Within TM, YNbS4 in No. 88 is found to have a volume per atom of 23 Å³/atom.
Rb2NaTcO4 in I-4 was studied in MACE-MPA-0 (machine-learned potential), where its lowest Γ-point phonon frequency excluding acoustic modes (imaginary reported as negative) equals 61.77 cm⁻¹.
ScPdP in No. 216 was studied in LDA (VWN), where its effective mass of electrons equals 0.63 m₀.
Within mBEEF, Ni3Ga2In in No. 123 is found to have a density of states within about 0.4 eV of the Fermi energy of 0.405 states/eV per atom.